Computed values

compound & space group & case & method & remark & result \\
\hline
K$_2$CuIrH$_6$ & P-3m1 & -0.5% equibiaxial strain in (0001) & PBEsol & - & total energy per atom referenced to zero strain 0.204 meV per atom; average in-plane normal stress (+ tensile, − compressive) -0.282 GPa \\
Cd3Hg2Te5 & R3m & - & PBEsol & - & lowest Γ-point phonon frequency excluding acoustic modes (imaginary reported as negative) 18.29 1/cm \\
Zn$_5$S$_4$Te & P3m1 & -2% [1-100] uniaxial strain & rev-vdW-DF2 & - & computed electronic band gap 0.00 eV \\
CoPtSi4 & P4/mmm & at 9 GPa & BLYP & - & density of states within about 0.2 eV of the Fermi energy 0.224 states/eV per atom \\
NaBiZr$_2$O$_6$ & Imm2 & - & r²SCAN & doubtful & electron band mass 0.74 m₀ \\
CaTl$_2$O$_2$ & R-3m & - & r2SCAN+D3(BJ) & - & electron band mass 0.86 m₀ \\
ScCdGa & P-6m2 & - & HSE06 & without LO-TO splitting & ω$_{max}$(Γ) 204 1/cm \\
Ge$_3$Si & C2/m & - & PBEsol & - & volume 22.0 Å³ per atom \\
KNaAg$_2$Se$_2$ & P-3m1 & - & WC & - & E$_f$ -0.66 eV/atom \\
Lu$_2$NS & R3m & - & r²SCAN & - & theoretical density 10.06 g/cm3; mean distance to the closest neighbouring atom 2.453 Å; length of lattice vector a 3.484 Å; lattice parameter c 18.66 Å; average nearest-neighbor distance at the 3-coordinate Lu site 2.381 Å \\
NbNiSn & F-43m & - & PBEsol & - & volume 17.4 Å³ per atom \\
Nb$_3$MoSi$_2$Ge$_2$ & Pmm2 & - & LDA & - & E$_f$ -0.30 eV/atom \\
spinel ZnGa2O4 & Fd-3m & - & PBEsol & - & lowest Γ-point phonon frequency excluding acoustic modes (imaginary reported as negative) 127.4 1/cm \\
Co2NiCdN & P4/mmm & on the lattice of Co2NiZnN & r²SCAN & - & magnetization M 0.59 μB/atom \\
Ta$_2$AlC MAX phase & P6$_3$/mmc & +1.2% equibiaxial strain in (10-10) & r²SCAN & - & density of states within about 0.2 eV of the Fermi energy 0.317 states/eV per atom; total energy per atom referenced to zero strain 4.834 meV per atom; average in-plane normal stress (+ tensile, − compressive) 4.382 GPa \\
La$_2$NiZn & Amm2 & - & r²SCAN & - & lowest Γ-point phonon frequency excluding acoustic modes (imaginary reported as negative) 50.43 1/cm \\